Computed values

Pt1 Sn2 Zn1 (P-3m1) / optB88-vdW / mean atomic volume 22 Å^3/atom
Ba1 Ca1 O2 (R-3m) / AM05 / calculated energy gap 0.0 eV